First-principles data

formula  symmetry  case  functional  remark  result  measured
tetragonal WO3  P4/ncc  -  DFT-PBEsol  doubtful  harmonic average of the effective mass of holes over crystal directions 1.767 m0  -
CdMg4O5  I-4m2  (001) plane strained biaxially by +1.6%, remaining dimensions unchanged  DFT-r2SCAN  doubtful  harmonic average of the effective mass of holes over crystal directions 1.621 m0  -
Cd6S2Se3Te  P31m  -  DFT (LDA)  -  harmonic average of the effective mass of holes over crystal directions 0.192 m0  -
ScGeSe2I  I-4m2  -  DFT-PBEsol  doubtful  harmonic average of the effective mass of holes over crystal directions 0.688 m0  -
Ge3N2O3  Cmc21  -  mBJ  doubtful  harmonic average of the effective mass of holes over crystal directions 1.597 m0  -
tetragonal LaOCl  P4/nmm  +3% biaxial strain in the (100) plane  PBEsol+D3(BJ)  doubtful  harmonic average of the effective mass of holes over crystal directions 1.012 m0  -
InGaN2  Cm  -  DFT-PBEsol  -  harmonic average of the effective mass of holes over crystal directions 0.171 m0  -
CaBe2N2  P-3m1  -  rSCAN  -  harmonic average of the effective mass of holes over crystal directions 0.556 m0  -
BiSbSeTe2  -  freestanding sheet, uniaxially strained in-plane by +3.2%, normal to a shortest lattice vector, remaining dimensions unchanged  RPBE+D3  -  harmonic average of the effective mass of holes over crystal directions 0.522 m0; strain energy 6.142 meV/atom; in-plane uniaxial stress (+ tensile, − compressive) 2.005 N/m  -
In2Ge2O5  P-3m1  -  rev-vdW-DF2  -  harmonic average of the effective mass of holes over crystal directions 1.236 m0  -
SnGe2O6  C2  (001) plane strained biaxially by +2.4%, remaining dimensions unchanged  TPSS  doubtful  harmonic average of the effective mass of holes over crystal directions 4.707 m0  -
YAlSe3  R3c  -  DFT-PBE  -  harmonic average of the effective mass of holes over crystal directions 0.313 m0  -
TiGeO4  Pnc2  constrained to the SnGeO4 lattice  DFT-PBE  doubtful  harmonic average of the effective mass of holes over crystal directions 2.078 m0  -
Hf3ZrSe8  C2/m  (100) biaxial strain, ε = +2%  r²SCAN+D3(BJ)  -  harmonic average of the effective mass of holes over crystal directions 0.562 m0; strain energy 8.622 meV/atom; half-trace of the in-plane stress tensor (compression negative) 2.715 GPa  -
CdZnW2O8  P2  -  DFT-PBE  doubtful  harmonic average of the effective mass of holes over crystal directions 1.211 m0  -
SiGe  P3m1  (10-10) plane strained biaxially by +2%, remaining dimensions unchanged  DFT-PBEsol  doubtful: the gap is so narrow that the bands may be inverted  harmonic average of the effective mass of holes over crystal directions 0.094 m0  -
zinc blende GaSb  -  at 3 GPa  DFT-PBEsol  -  harmonic average of the effective mass of holes over crystal directions 0.055 m0  GaSb (F-43m) at ambient pressure: hole mass = 0.4 m_e (approximate)
MgZn3O4  Cm  (001) biaxial strain, ε = +4.5%  DFT-PBE  -  harmonic average of the effective mass of holes over crystal directions 0.569 m0; strain energy 25.06 meV/atom; half-trace of the in-plane stress tensor (compression negative) 7.208 GPa  -
KLi2CuO2  I4mm  -  AM05  doubtful  harmonic average of the effective mass of holes over crystal directions 2.250 m0  -
Ga6InN7  R-3m  at 6 GPa  DFT-PBEsol  doubtful  harmonic average of the effective mass of holes over crystal directions 0.596 m0  -
LuAlO3  Imma  strained +3% in shear between [100] and [010]  DFT-PBEsol  -  harmonic average of the effective mass of holes over crystal directions 1.050 m0; strain energy 2.547 meV/atom; shear component of the stress tensor 2.743 GPa  -
W2TeO9  Cmmm  strained +1.5% in shear between [100] and [001]  SCAN  -  harmonic average of the effective mass of holes over crystal directions 1.753 m0  -
Ge2Bi2SeTe4  Cm  -  DFT-PBEsol  doubtful: the gap is so narrow that the bands may be inverted  harmonic average of the effective mass of holes over crystal directions 0.100 m0  -
Au2O3  Fdd2  -  AM05  -  harmonic average of the effective mass of holes over crystal directions 2.211 m0  -